Computed values

- gaseous SiH2(NEtMe), name: (ethylmethylamido)dihydridosilicon: ωB97X-D3(BJ) vibrational zero-point energy 3.464 eV